First-principles data

Compound & Symmetry & Case & lab value & Method & Result \\
\hline
ordered Mg$_{0.5}$Cd$_{0.5}$Se & No. 115 & - & - & r2SCAN & r2SCAN Boltzmann-transport lattice thermal conductivity κ$_{l}$ along the best-conducting direction at 300 K 8.04 W/m-K; lattice thermal conductivity enhancement on isotopic purification at 300 K (r2SCAN) 3.59 % \\
RbSb & No. 19 & temperature: 600, carriers: holes, doping: 19 & - & AMSET, without screening, in r²SCAN with spin-orbit coupling & hole mobility at 600 K (AMSET) 2 cm2/V·s; AMSET-predicted Seebeck coefficient α at n$_{h}$ = 10¹⁹ cm⁻³ and T = 600 K 465 μV/K; p-type PF_max (AMSET, 600 K) 3.8 μW/(cm K²) \\
Hf2PdSb3 & P-4m2 & - & - & PBEsol & formation energy -0.53 eV/atom \\
tetragonal ZrOS & P4/nmm & (001) surface & - & r2SCAN & valence band maximum below the vacuum level 6.97 eV \\
MgZr$_{8}$ & No. 139 & - & - & PBEsol & total magnetic moment per atom 0.00 μ_B/atom \\
LiBeAs & P4/nmm & temperature: 300 & - & HSE06 & HSE06 BTE lattice thermal conductivity κ$_{L}$ in the best-conducting direction at 300 K 10.65 W/m-K; HSE06-BTE average κ$_{lat}$ at 300 K with no isotope scattering 8.83 W/m-K; 4-phonon scattering normalised by total scattering for heat-transporting modes at 300 K (phonon Boltzmann equation, HSE06 hybrid DFT) 9.2 %; phonon mean free path at which the normalized cumulative κ$_{L}$ reaches 0.5 (BTE with HSE06, T = 300 K) 18.9 nm; κ$_{ph}$(300 K) along a from HSE06 Boltzmann transport calculations 10.65 W/m-K; κ$_{L}$ along b at 300 K (BTE, HSE06) 10.65 W/m-K \\
Ag$_{4}$HgGe$_{2}$S$_{7}$ & No. 9 & - & - & MPB, on r²SCAN with the gap of HSE06 & smallest distance between the centers of two waveguides for 1550 nm light 1504 nm \\
HfCoGa5 & P4/mmm & - & - & r2SCAN & D$_{calc}$ 8.88 g/cm³; E$_{compound}$ − E$_{competing}$ phases -20 meV atom⁻¹; cohesive energy E$_{c}$ 3.96 eV/atom; density of states at the Fermi level 0.32 per eV per atom \\
BaCa$_{2}$(AsO$_{4}$)$_{2}$ & No. 148 & - & - & DD-r²SCANH with spin-orbit coupling & calculated VBM–CBM gap 7.73 eV \\
CdZn4Se5 & I-4 & - & - & HSEsol, of the electrons alone, at long wavelengths & birefringence Δn 0.002; refr. index 2.487 \\
D022 TaAl3 & I4/mmm & - & - & r2SCAN & B$_{0}$ 143 GPa \\
Hf3Cu4Ga4 & Immm & (015) surface & - & r2SCAN & work function 4.30 eV \\
stannite Cu$_{2}$HgGeS$_{4}$ & No. 121 & - & Cu2HgGeS4 (high-temperature orthorhombic, Pmn21): band gap = 1.6 eV & HSE06 & calculated VBM–CBM gap 1.18 eV \\
MgCd$_{2}$Te$_{3}$ & No. 44 & temperature: 600, bands: hse06, carriers: electrons, doping: 19 & - & derived from AMSET without the carriers' screening of phonons (r²SCAN's bands fitted to HSE06's, with spin-orbit coupling), and from the phonons' Boltzmann equation (r²SCAN+rVV10) & figure of merit zT at 600 K and optimal electron doping, with κ$_{l}$ scaled from its 300 K value 0.125 \\
Fe$_{2}$CuGe$_{2}$ & No. 51 & - & - & r2SCAN & B$_{0}$ 119 GPa \\
Cs$_{2}$AgSbCl$_{6}$ double perovskite(1 1 1) slab & - & - & - & r²SCAN+rVV10 & E$_{surf}$ 0.27 J m⁻² \\